Calculated properties

When MoS₈TiW₂ in P3m1, #156 is calculated with r2SCAN+rVV10, the density is 5.788 g/cc, the mean nearest-neighbour distance is 2.411 Å, the a-axis lattice constant is 3.208 Å, the lattice parameter c is 24.71 Å and the ⟨d⟩ from the S site to its 3 NNs is 2.411 Å.
We ran r²SCAN on Co₈Ir in I4/mmm, #139 and found that its E_f is 0.0 eV per atom.
We ran GW (G₀W₀@PBE) on AlGaN₂ in P3m1, #156 (uniaxial [0001] strain of -2.4%) and found that its calculated minimum vertical band gap is 4.416 eV.
When Ca₃Ga₂O₆ in I4/mmm, #139 (uniaxial [100] strain of +1%) is calculated with GW (G₀W₀@PBE), the calculated band-gap energy is 3.1 eV.
We ran PBEsol on Sr2CaCoS6 in P21/c (no spin) and found that its calculated band-gap energy is 0.0 eV.
We ran HSE06 on AlB2-type B₂Hf in P6/mmm, #191 (uniaxial [11̄00] strain of +3%) and found that its calculated band-gap energy is 0.0 eV. As measured, unstrained B2Hf (P6/mmm) has a band gap of 0 eV (a metal, no gap).
When CaF₆LuNa in P3, #143 is calculated with PBEsol, the mean atomic volume is 12 A^3/atom.
When Al₅GeRu₄ in Cmmm, #65 is calculated with vdW-DF-C09, the DOS within ~0.2 eV of EF is 0.217 states/eV per atom.
We ran PBEsol on O₂TeYb₂ in P3̄m1, #164 (under 3 GPa pressure) and found that its bulk modulus B is 130 GPa.
We ran rVV10 on C₂N₂Te₄ in P2₁/c, #14 and found that its harmonic average of the effective mass of holes over crystal directions is 0.687 m₀, its G_Hill is 3.27 GPa, its isotropic Young's modulus in the Voigt–Reuss–Hill (VRH) scheme is 8.94 GPa and its Poisson's ratio (Hill) is 0.368.
When Cl₆Fr₂Te in Fm3̄m, #225 is calculated with PET-MAD-S 1.6 (machine-learned potential), the mean atomic volume is 32 A^3/atom.
We ran r²SCAN on N₃Zr₄ in Cmmm, #65 and found that its E_f is -1.7 eV per atom.
When Cd₄Se₅Zn in I4̄, #82 is calculated with LDA, the mean atomic volume is 27 A^3/atom.
When AgPt₄Y in F4̄3m, #216 is calculated with PBEsol+U, the DOS within ~0.2 eV of EF is 0.683 states/eV per atom.
When C₂H₈ClNOPb in P1̄, #2 is calculated with B3PW91, the calculated minimum vertical band gap is 4.064 eV.
When AsFO in P4₁2₁2, #92 is calculated with r2SCAN+rVV10, the calculated band-gap energy is 2.6 eV.